First-principles data

With optB88-vdW//rev-vdW-DF2, we obtain for SiHOC(CH3)(CHC(CH3)(O))/Rh(211) (remark: the same calculation in rev-vdW-DF2 missed its lab check; a bond is so stretched that an adsorbate may be little more than its pieces; some starts fell apart, so it may be short-lived) an E_f (vs. CH4(g), H2O(g), SiH4(g), H2(g)) of 1.42 eV.
With rev-vdW-DF2, we obtain for single Ir atom on freestanding monolayer 1H-TaS2 with a V_Ta defect (remark: the same calculation in r2SCAN+rVV10 missed its lab check) an E_bind at the most favourable binding site, free-atom reference, positive when bound of 11.71 eV, an energy of the transition state for crossing the sheet, with the free atom as zero of -7.27 eV, a most favourable site energy per Ir atom relative to bulk Ir of -4.00 eV, an energy relative to bulk Ir at the transition state for passing through of 0.44 eV, an energy at the most stable site relative to an adatom on the pristine sheet of -6.03 eV and an energy difference between the penetration transition state and an adatom on the pristine sheet, positive if the transition state is higher of -1.58 eV.
With r2SCAN+rVV10, we obtain for the etch step (*Ge)2GeCl2 → the surface without it + GeCl2(g) (GeCl2 leaving; once the site has reacted with 1 HCl) on Ge(100)-(2×1):Cl with one Cl on each dimer atom (1.28 nm² slab cell) (remark: this method missed its lab check on barriers; a lower path may exist; includes the strain of a crowded layer) a forward activation energy of 1.48 eV, an Ea,rev (from an intermediate) of 0.64 eV and a maximum energy climb along the path through desorption, from any state to a later one of 1.83 eV.
Calculations on the mean line of the regular Al atoms inside the amorphous Al2O3 in a stack of amorphous-Al2O3/ZnO(11-20) stack with r2SCAN ΔSCF on HSE06 geometries (remark: one small model of the interface) yield an Al 2p line position on the binding-energy scale (ZnO VBM at zero, calibrated to one measured line) of 73.14 eV.
With r2SCAN-D4/SMD//B3LYP-D4, we obtain for the reaction of the silicon oxynitride model cluster SiF3-OSi(NH2)3 with aqueous F⁻ to break the Si–O bond (3 added explicit waters, c(etchant) = 1 mol/L, along the associative path) (remark: this method missed its lab check) a ΔG‡(25 °C, largest rise from reactants or any earlier minimum) of 44.3 kJ/mol and a decadic logarithm of the Eyring–Polanyi rate per bond in s⁻¹ at 25 °C with etchant at 1 mol dm⁻³ of 5.0.
With HSE06 on r2SCAN geometries, we obtain for a Zn atom (neighbours O at 1.93, 1.97, 2.04 and 2.04 Å; nearest metal Zn at 2.97 Å; 3.81 Å from the defect) at an O vacancy (charge +2; the missing O was bonded to 2 Ga and 1 Zn; nearest metals Zn at 2.1 Å, Ga at 2.3 Å, Ga at 2.8 Å, Zn at 3.1 Å and In at 3.1 Å) in amorphous indium gallium zinc oxide with an atomic ratio of In:Ga:Zn = 2:1:2 (remark: such values missed their lab check; a learned potential made the glass) a nuclear quadrupole coupling constant C_Q of ⁶⁷Zn of -19.0 MHz and an electric-field-gradient (EFG) asymmetry η of 0.30.
Calculations on the band of the symmetric stretch of H bonded to B and Ge (mixed with the antisymmetric stretch of H bonded to B and Ge; one mode per cell) at the reacting site after the step B2H6(g) → BH3* + BH3(g) (at the two atoms of one dimer (bare Ge and bare Ge)) on otherwise H-covered Si(001)-2×1, with its top layer of Ge (2.4 nm² per periodic cell) with rev-vdW-DF2 (remark: the product may have lower forms) yield a harmonic wavenumber of 1506 cm-1.
With DFT (r2SCAN), we obtain for TaZn2 [P63/mmc] (r2SCAN-optimized geometry) an average Fermi velocity of 4.08 ×10⁵ m/s.